Relaxed structures from a DFT study of interstitial N at the threading edge (a-type) dislocation in GaN (P63mc)

They can include metastable forms and reference structures, such as a clean host or a free molecule. Learned potentials proposed many of the starting structures, and made any amorphous part.

The defect in the dipole's cell (Ga340N341, charge +1), relaxed in r2SCAN:
681
Lattice="27.1075 0 -0.0001 1.6682 27.6389 -0.0003 0 0 10.3674" pbc="T T T"
Ga 19.43 0.207 0
Ga 22.788 0.201 0
Ga 26.191 0.343 0.003
Ga 16.032 0.361 0
Ga 2.496 0.526 0.002
Ga 5.897 0.688 0
Ga 22.715 11.138 -0.001
Ga 25.781 11.22 0
Ga 21.188 13.899 -0.001
Ga 24.242 13.921 0.003
Ga 27.233 14.152 0
Ga 22.729 16.573 0.009
Ga 19.724 16.749 0.002
Ga 25.688 16.843 0.012
Ga 1.538 17.152 0.004
Ga 4.57 17.337 0.001
Ga 18.466 19.797 0.01
Ga 26.991 19.86 0.019
Ga 2.941 20.048 0.007
Ga 15.435 19.989 0
Ga 6.063 20.152 0.002
Ga 9.207 20.174 -0.001
Ga 24.85 22.471 0.012
Ga 17.35 22.65 -0.001
Ga 28.156 22.683 0.016
Ga 4.335 22.833 0.004
Ga 7.599 22.906 0
Ga 22.779 25.073 0.012
Ga 26.24 25.242 0.013
Ga 19.275 25.263 0.003
Ga 2.545 25.43 0.005
Ga 5.913 25.578 0.001
Ga 9.238 25.631 -0.001
Ga 21.313 19.189 0.078
Ga 20.484 22.579 0.06
Ga 22.835 21.244 1.798
N 21.16 8.381 1.945
N 24.298 8.4 1.946
N 18.033 8.455 1.944
N 27.412 8.516 1.945
N 14.947 8.609 1.942
N 3.341 8.735 1.937
N 11.937 8.824 1.93
N 6.168 9.145 1.89
N 9.123 9.206 1.881
N 19.65 11.201 1.938
N 22.713 11.157 1.939
N 25.768 11.244 1.939
N 16.624 11.365 1.939
N 1.663 11.461 1.938
N 13.632 11.573 1.934
N 4.594 11.777 1.923
N 10.698 11.845 1.917
N 7.638 11.932 1.915
N 21.195 13.936 1.93
N 24.224 13.96 1.933
N 18.204 14.118 1.936
N 27.205 14.189 1.938
N 15.22 14.334 1.936
N 3.063 14.466 1.935
N 12.239 14.549 1.931
N 6.102 14.635 1.931
N 9.187 14.66 1.929
N 22.712 16.652 1.924
N 19.773 16.854 1.931
N 25.652 16.904 1.942
N 16.805 17.093 1.937
N 1.513 17.181 1.943
N 13.799 17.281 1.938
N 4.555 17.353 1.941
N 7.645 17.423 1.939
N 10.74 17.398 1.938
N 21.392 19.605 1.88
N 24.042 19.603 1.91
N 18.484 19.828 1.94
N 15.446 20.004 1.942
N 2.929 20.055 1.948
N 12.345 20.123 1.944
N 6.057 20.153 1.947
N 9.206 20.176 1.945
N 20.903 22.379 1.913
N 19.431 0.171 1.967
N 22.784 0.168 1.968
N 16.048 0.311 1.963
N 26.18 0.298 1.966
N 2.488 0.486 1.966
N 12.652 0.506 1.963
N 5.894 0.662 1.969
N 9.261 0.674 1.968
N 17.803 2.936 1.959
N 21.119 2.88 1.96
N 24.441 2.914 1.961
N 0.704 3.042 1.962
N 14.447 3.081 1.96
N 4.121 3.238 1.967
N 11.042 3.281 1.965
N 7.585 3.449 1.979
N 19.509 5.633 1.954
N 22.765 5.615 1.955
N 16.244 5.728 1.955
N 26.04 5.677 1.957
N 2.256 5.827 1.961
N 12.933 5.896 1.958
N 5.671 6.098 1.972
N 9.521 6.171 1.968
N 26.969 19.886 1.952
N 24.657 22.414 1.966
N 17.422 22.618 1.955
N 28.101 22.65 1.973
N 4.319 22.812 1.96
N 14.113 22.79 1.954
N 7.594 22.891 1.956
N 10.85 22.883 1.954
N 22.772 25.046 1.981
N 19.327 25.17 1.965
N 26.214 25.183 1.978
N 2.531 25.388 1.966
N 15.918 25.382 1.96
N 5.906 25.549 1.963
N 12.56 25.549 1.96
N 9.236 25.608 1.962
Ga 19.449 2.031 2.59
Ga 22.784 2.025 2.591
Ga 26.152 2.143 2.592
Ga 16.093 2.161 2.589
Ga 2.45 2.326 2.595
Ga 12.703 2.352 2.591
Ga 5.884 2.519 2.597
Ga 9.287 2.536 2.595
Ga 21.131 4.726 2.589
Ga 17.853 4.783 2.588
Ga 24.415 4.758 2.59
Ga 0.628 4.879 2.591
Ga 14.545 4.922 2.587
Ga 4.018 5.072 2.596
Ga 11.161 5.122 2.591
Ga 7.57 5.313 2.633
Ga 19.573 7.474 2.59
Ga 22.735 7.455 2.591
Ga 25.895 7.514 2.592
Ga 1.911 7.65 2.593
Ga 16.434 7.568 2.589
Ga 13.345 7.719 2.589
Ga 4.94 7.864 2.594
Ga 10.349 7.927 2.587
Ga 21.169 10.212 2.591
Ga 24.266 10.231 2.592
Ga 18.088 10.291 2.59
Ga 27.337 10.351 2.592
Ga 15.056 10.452 2.587
Ga 3.237 10.573 2.588
Ga 12.067 10.662 2.583
Ga 6.154 10.941 2.586
Ga 9.151 10.989 2.582
Ga 19.651 13.023 2.59
Ga 22.716 12.974 2.591
Ga 25.777 13.066 2.592
Ga 16.644 13.203 2.587
Ga 1.666 13.297 2.588
Ga 13.66 13.414 2.584
Ga 4.628 13.589 2.588
Ga 7.652 13.729 2.586
Ga 10.686 13.652 2.586
Ga 21.189 15.735 2.592
Ga 24.251 15.761 2.593
Ga 18.21 15.949 2.589
Ga 27.224 16.019 2.591
Ga 15.238 16.175 2.586
Ga 3.086 16.292 2.591
Ga 12.237 16.373 2.587
Ga 6.119 16.451 2.59
Ga 9.187 16.476 2.588
Ga 22.728 18.43 2.596
Ga 19.854 18.682 2.594
Ga 25.594 18.735 2.586
Ga 16.895 18.931 2.591
Ga 1.455 19.013 2.598
Ga 13.856 19.114 2.588
Ga 4.523 19.18 2.592
Ga 7.639 19.249 2.589
Ga 10.761 19.225 2.588
Ga 19.009 21.599 2.585
Ga 26.48 21.667 2.584
Ga 15.697 21.823 2.584
Ga 2.715 21.873 2.59
Ga 5.982 21.981 2.589
Ga 9.22 22.006 2.588
Ga 12.451 21.952 2.586
Ga 21.026 24.239 2.585
Ga 24.526 24.249 2.591
Ga 17.558 24.453 2.589
Ga 27.984 24.481 2.594
Ga 4.259 24.645 2.592
Ga 14.194 24.626 2.587
Ga 7.585 24.728 2.59
Ga 10.883 24.721 2.589
Ga 22.774 26.927 2.593
Ga 19.375 27.034 2.588
Ga 26.178 27.039 2.592
Ga 2.49 27.226 2.594
Ga 15.972 27.225 2.589
Ga 5.892 27.393 2.593
Ga 12.59 27.396 2.59
Ga 9.247 27.456 2.592
Ga 7.664 8.441 2.714
N 21.133 4.74 4.547
N 17.858 4.797 4.546
N 24.413 4.776 4.548
N 0.624 4.903 4.549
N 14.553 4.941 4.546
N 19.577 7.474 4.537
N 22.734 7.457 4.538
N 25.889 7.515 4.536
N 1.895 7.643 4.532
N 16.445 7.562 4.533
N 13.369 7.705 4.527
N 4.912 7.84 4.522
N 10.391 7.898 4.515
N 7.673 8.145 4.509
N 21.169 10.205 4.532
N 24.27 10.223 4.533
N 18.084 10.277 4.531
N 27.346 10.335 4.531
N 15.052 10.431 4.529
N 3.251 10.553 4.527
N 12.062 10.642 4.522
N 6.174 10.895 4.504
N 9.14 10.949 4.498
N 19.642 13.007 4.526
N 22.719 12.963 4.527
N 25.794 13.048 4.528
N 16.63 13.179 4.527
N 1.69 13.272 4.528
N 13.646 13.392 4.526
N 4.649 13.564 4.521
N 10.674 13.63 4.517
N 7.656 13.708 4.515
N 21.182 15.715 4.516
N 24.265 15.738 4.52
N 18.193 15.918 4.523
N 27.254 15.984 4.528
N 15.229 16.155 4.529
N 3.102 16.273 4.531
N 6.126 16.437 4.528
N 12.227 16.355 4.527
N 9.184 16.463 4.526
N 22.72 18.387 4.508
N 19.819 18.624 4.51
N 25.653 18.665 4.519
N 16.899 18.916 4.533
N 1.462 18.998 4.541
N 13.856 19.101 4.535
N 4.525 19.172 4.538
N 7.639 19.244 4.536
N 10.76 19.218 4.535
N 18.977 21.632 4.54
N 15.695 21.829 4.545
N 5.98 21.989 4.547
N 9.219 22.013 4.545
N 12.452 21.958 4.544
N 20.983 24.302 4.549
N 22.785 2.047 4.555
N 19.45 2.053 4.554
N 16.091 2.192 4.551
N 26.155 2.177 4.554
N 2.452 2.36 4.557
N 12.703 2.381 4.555
N 5.886 2.543 4.566
N 9.286 2.557 4.565
N 4.014 5.101 4.558
N 11.168 5.146 4.555
N 7.578 5.324 4.59
N 26.52 21.685 4.567
N 2.718 21.882 4.552
N 24.546 24.316 4.575
N 17.556 24.483 4.554
N 27.985 24.513 4.561
N 14.195 24.646 4.551
N 4.258 24.669 4.555
N 7.585 24.746 4.552
N 10.883 24.737 4.551
N 22.773 26.943 4.566
N 19.367 27.081 4.552
N 26.184 27.084 4.558
N 2.492 27.262 4.557
N 15.97 27.258 4.553
N 5.894 27.42 4.558
N 12.589 27.42 4.556
N 9.247 27.478 4.557
N 22.113 21.25 4.829
N 23.361 21.249 4.83
Ga 19.425 0.21 5.183
Ga 22.787 0.206 5.187
Ga 26.193 0.347 5.186
Ga 16.034 0.36 5.181
Ga 2.496 0.526 5.185
Ga 12.644 0.543 5.181
Ga 5.897 0.688 5.184
Ga 9.26 0.698 5.182
Ga 21.12 2.906 5.18
Ga 24.444 2.944 5.181
Ga 17.8 2.964 5.179
Ga 0.708 3.079 5.182
Ga 14.443 3.115 5.177
Ga 4.125 3.275 5.181
Ga 11.04 3.317 5.178
Ga 7.586 3.462 5.182
Ga 19.51 5.644 5.177
Ga 22.764 5.627 5.179
Ga 16.247 5.739 5.174
Ga 26.037 5.691 5.178
Ga 2.253 5.842 5.174
Ga 12.938 5.908 5.167
Ga 5.675 6.122 5.169
Ga 9.514 6.206 5.164
Ga 18.033 8.445 5.179
Ga 21.159 8.376 5.18
Ga 24.298 8.394 5.181
Ga 27.412 8.504 5.182
Ga 14.951 8.592 5.177
Ga 3.339 8.713 5.181
Ga 11.948 8.801 5.174
Ga 6.208 9.087 5.16
Ga 9.101 9.151 5.153
Ga 22.715 11.141 5.183
Ga 19.643 11.183 5.181
Ga 25.78 11.223 5.183
Ga 16.613 11.34 5.178
Ga 1.68 11.434 5.18
Ga 13.623 11.548 5.175
Ga 4.621 11.745 5.174
Ga 10.682 11.816 5.171
Ga 7.644 11.906 5.171
Ga 21.188 13.909 5.184
Ga 24.237 13.93 5.186
Ga 18.184 14.084 5.179
Ga 27.233 14.15 5.182
Ga 15.204 14.307 5.177
Ga 3.09 14.439 5.18
Ga 12.223 14.524 5.177
Ga 6.116 14.616 5.178
Ga 9.184 14.642 5.177
Ga 22.716 16.606 5.181
Ga 19.748 16.797 5.182
Ga 25.689 16.835 5.184
Ga 16.789 17.066 5.182
Ga 1.537 17.153 5.187
Ga 4.57 17.337 5.184
Ga 13.786 17.26 5.181
Ga 7.649 17.413 5.181
Ga 10.734 17.384 5.181
Ga 24.106 19.418 5.241
Ga 18.48 19.81 5.189
Ga 26.984 19.861 5.196
Ga 2.938 20.048 5.189
Ga 15.442 19.991 5.184
Ga 12.343 20.117 5.182
Ga 6.061 20.152 5.184
Ga 9.207 20.174 5.182
Ga 24.872 22.542 5.237
Ga 17.377 22.646 5.182
Ga 28.143 22.682 5.18
Ga 4.33 22.832 5.184
Ga 14.102 22.806 5.18
Ga 7.597 22.906 5.182
Ga 10.849 22.896 5.181
Ga 22.756 25.087 5.202
Ga 19.292 25.252 5.188
Ga 26.244 25.259 5.192
Ga 2.544 25.43 5.188
Ga 15.905 25.42 5.182
Ga 5.912 25.577 5.185
Ga 9.238 25.63 5.183
Ga 12.555 25.574 5.181
Ga 21.337 19.415 5.298
Ga 20.603 22.538 5.275
N 16.036 0.331 7.145
N 26.182 0.3 7.15
N 2.49 0.488 7.149
N 12.647 0.512 7.146
N 17.803 2.939 7.143
N 21.12 2.881 7.143
N 24.44 2.913 7.145
N 0.704 3.043 7.146
N 14.443 3.088 7.143
N 11.04 3.283 7.148
N 19.51 5.633 7.137
N 22.765 5.614 7.138
N 16.244 5.729 7.138
N 26.04 5.676 7.14
N 2.257 5.826 7.144
N 12.931 5.898 7.141
N 21.16 8.38 7.129
N 24.298 8.398 7.129
N 18.033 8.453 7.128
N 27.413 8.514 7.128
N 14.946 8.608 7.125
N 3.342 8.733 7.121
N 11.936 8.824 7.113
N 6.168 9.144 7.074
N 9.123 9.207 7.065
N 19.649 11.197 7.122
N 22.713 11.153 7.122
N 25.77 11.238 7.122
N 16.621 11.36 7.121
N 1.665 11.457 7.121
N 13.631 11.572 7.118
N 4.595 11.775 7.106
N 10.698 11.845 7.101
N 7.638 11.931 7.098
N 21.194 13.926 7.114
N 24.229 13.947 7.116
N 18.197 14.106 7.118
N 27.211 14.178 7.121
N 15.218 14.332 7.12
N 3.065 14.463 7.118
N 12.238 14.548 7.115
N 6.103 14.634 7.114
N 9.187 14.659 7.113
N 22.721 16.616 7.095
N 19.755 16.823 7.111
N 25.668 16.875 7.115
N 16.797 17.092 7.123
N 1.518 17.175 7.127
N 13.794 17.28 7.121
N 4.558 17.352 7.124
N 7.645 17.423 7.122
N 10.738 17.397 7.121
N 18.46 19.835 7.122
N 26.991 19.875 7.131
N 15.431 20.004 7.125
N 2.941 20.056 7.131
N 12.339 20.123 7.127
N 6.062 20.154 7.13
N 9.206 20.176 7.128
N 17.361 22.628 7.14
N 28.149 22.662 7.139
N 4.333 22.816 7.14
N 14.094 22.794 7.136
N 7.597 22.893 7.138
N 10.846 22.885 7.137
N 2.538 25.393 7.149
N 15.905 25.393 7.144
N 5.908 25.551 7.146
N 9.236 25.61 7.145
N 12.555 25.553 7.144
N 19.429 0.176 7.151
N 22.781 0.163 7.154
N 5.894 0.663 7.152
N 9.259 0.676 7.152
N 4.122 3.238 7.15
N 7.585 3.45 7.163
N 5.671 6.098 7.156
N 9.52 6.172 7.152
N 21.363 19.549 7.166
N 24.096 19.536 7.151
N 24.79 22.423 7.194
N 20.615 22.472 7.156
N 22.758 25.026 7.172
N 19.289 25.227 7.151
N 26.224 25.19 7.156
Ga 19.829 18.659 7.75
Ga 18.975 21.634 7.737
Ga 19.451 2.033 7.773
Ga 22.782 2.022 7.775
Ga 26.153 2.144 7.777
Ga 16.087 2.171 7.772
Ga 2.451 2.327 7.779
Ga 12.701 2.356 7.775
Ga 5.884 2.52 7.781
Ga 9.286 2.538 7.779
Ga 21.132 4.726 7.773
Ga 17.854 4.784 7.771
Ga 24.415 4.757 7.774
Ga 0.628 4.879 7.775
Ga 14.543 4.926 7.771
Ga 4.018 5.073 7.78
Ga 11.16 5.124 7.775
Ga 7.57 5.314 7.816
Ga 19.573 7.474 7.774
Ga 22.736 7.454 7.774
Ga 25.895 7.513 7.776
Ga 1.911 7.649 7.777
Ga 16.434 7.568 7.773
Ga 13.344 7.72 7.772
Ga 4.941 7.863 7.777
Ga 10.349 7.928 7.771
Ga 21.169 10.21 7.774
Ga 24.267 10.228 7.775
Ga 18.087 10.288 7.773
Ga 27.338 10.347 7.776
Ga 15.054 10.45 7.771
Ga 3.239 10.571 7.772
Ga 12.066 10.662 7.766
Ga 6.155 10.94 7.769
Ga 9.151 10.988 7.766
Ga 19.648 13.018 7.772
Ga 22.717 12.969 7.773
Ga 25.781 13.058 7.775
Ga 16.639 13.197 7.769
Ga 1.671 13.291 7.773
Ga 13.658 13.413 7.767
Ga 4.631 13.587 7.772
Ga 7.652 13.728 7.77
Ga 10.685 13.652 7.769
Ga 21.184 15.727 7.768
Ga 24.257 15.746 7.775
Ga 18.198 15.935 7.764
Ga 27.237 16.001 7.777
Ga 15.233 16.174 7.769
Ga 3.092 16.288 7.776
Ga 6.121 16.45 7.774
Ga 12.234 16.371 7.771
Ga 9.186 16.475 7.772
Ga 22.687 18.386 7.752
Ga 25.66 18.676 7.792
Ga 16.886 18.935 7.769
Ga 1.478 19.005 7.782
Ga 13.849 19.113 7.77
Ga 4.532 19.178 7.777
Ga 7.641 19.249 7.773
Ga 10.759 19.224 7.771
Ga 26.609 21.665 7.791
Ga 15.677 21.828 7.76
Ga 2.744 21.875 7.776
Ga 5.989 21.982 7.773
Ga 9.219 22.007 7.771
Ga 12.443 21.953 7.768
Ga 20.951 24.234 7.762
Ga 24.543 24.285 7.794
Ga 17.546 24.46 7.757
Ga 27.997 24.488 7.78
Ga 4.264 24.648 7.776
Ga 14.189 24.629 7.768
Ga 7.586 24.729 7.774
Ga 10.881 24.722 7.772
Ga 22.765 26.916 7.775
Ga 26.182 27.044 7.778
Ga 19.36 27.059 7.769
Ga 2.493 27.23 7.778
Ga 15.967 27.233 7.771
Ga 5.893 27.394 7.776
Ga 12.588 27.399 7.773
Ga 9.246 27.458 7.775
Ga 7.664 8.44 7.898
Ga 23.465 21.172 7.94
N 19.452 2.049 9.738
N 22.785 2.043 9.739
N 16.092 2.193 9.736
N 26.154 2.175 9.738
N 2.452 2.36 9.741
N 12.703 2.382 9.739
N 9.286 2.558 9.749
N 21.133 4.739 9.731
N 17.858 4.796 9.73
N 24.413 4.774 9.731
N 0.624 4.902 9.733
N 14.553 4.941 9.73
N 4.015 5.1 9.742
N 11.168 5.146 9.739
N 19.577 7.473 9.72
N 22.735 7.456 9.721
N 25.889 7.514 9.72
N 1.896 7.642 9.716
N 16.445 7.561 9.717
N 13.369 7.705 9.711
N 4.912 7.84 9.706
N 10.39 7.898 9.699
N 7.673 8.145 9.693
N 21.169 10.204 9.716
N 24.271 10.222 9.717
N 18.083 10.275 9.714
N 27.347 10.334 9.715
N 15.05 10.429 9.712
N 3.251 10.553 9.711
N 12.061 10.641 9.706
N 6.174 10.895 9.688
N 9.14 10.948 9.682
N 19.639 13.002 9.71
N 22.721 12.959 9.711
N 25.798 13.043 9.712
N 16.623 13.172 9.711
N 1.69 13.272 9.713
N 13.644 13.391 9.71
N 4.649 13.564 9.705
N 10.672 13.63 9.701
N 7.655 13.707 9.699
N 21.182 15.707 9.701
N 24.276 15.729 9.705
N 18.173 15.899 9.705
N 27.251 15.985 9.715
N 15.223 16.153 9.713
N 3.103 16.271 9.715
N 6.126 16.436 9.711
N 12.225 16.354 9.711
N 9.183 16.462 9.71
N 22.745 18.343 9.663
N 19.76 18.578 9.683
N 25.66 18.662 9.71
N 16.888 18.916 9.717
N 1.469 18.994 9.725
N 13.851 19.1 9.719
N 4.528 19.171 9.722
N 7.639 19.244 9.72
N 10.758 19.218 9.719
N 18.957 21.617 9.737
N 26.581 21.681 9.75
N 15.687 21.827 9.73
N 2.731 21.884 9.739
N 5.984 21.99 9.732
N 9.22 22.013 9.729
N 12.45 21.957 9.729
N 20.98 24.283 9.741
N 17.553 24.479 9.735
N 27.991 24.512 9.746
N 14.194 24.646 9.735
N 4.26 24.67 9.739
N 7.585 24.746 9.736
N 10.883 24.738 9.735
N 22.771 26.931 9.748
N 19.368 27.083 9.74
N 26.185 27.075 9.744
N 2.493 27.262 9.741
N 15.97 27.258 9.737
N 5.895 27.421 9.742
N 12.589 27.421 9.74
N 9.247 27.479 9.741
N 5.886 2.543 9.75
N 7.578 5.324 9.774
N 24.557 24.3 9.755
N 23.391 21.248 9.871
Ga 9.514 6.206 10.348
Ga 6.208 9.087 10.344
Ga 9.101 9.151 10.337
Ga 12.644 0.543 10.365
Ga 9.26 0.699 10.366
Ga 21.12 2.904 10.365
Ga 24.444 2.942 10.365
Ga 17.802 2.963 10.363
Ga 0.707 3.078 10.366
Ga 14.443 3.115 10.362
Ga 4.125 3.275 10.365
Ga 11.04 3.317 10.362
Ga 7.586 3.462 10.365
Ga 19.511 5.643 10.361
Ga 22.764 5.626 10.362
Ga 16.248 5.738 10.357
Ga 26.037 5.69 10.361
Ga 2.253 5.841 10.358
Ga 12.938 5.907 10.351
Ga 5.675 6.122 10.353
Ga 18.033 8.443 10.363
Ga 21.16 8.374 10.364
Ga 24.298 8.392 10.365
Ga 27.412 8.503 10.366
Ga 14.951 8.59 10.361
Ga 3.339 8.713 10.364
Ga 11.948 8.8 10.358
Ga 19.642 11.179 10.365
Ga 16.61 11.336 10.363
Ga 1.68 11.434 10.364
Ga 13.623 11.547 10.359
Ga 4.621 11.745 10.358
Ga 10.681 11.816 10.355
Ga 7.644 11.906 10.354
Ga 18.177 14.07 10.365
Ga 15.201 14.305 10.36
Ga 3.09 14.438 10.365
Ga 12.222 14.524 10.361
Ga 6.116 14.616 10.362
Ga 9.183 14.642 10.361
Ga 16.782 17.064 10.362
Ga 13.783 17.259 10.365
Ga 7.648 17.413 10.365
Ga 10.733 17.384 10.365
Ga 24.095 19.473 10.364
Ga 12.34 20.117 10.366
Ga 14.097 22.807 10.365
Ga 10.848 22.896 10.365
Ga 15.901 25.422 10.365
Ga 12.554 25.574 10.365
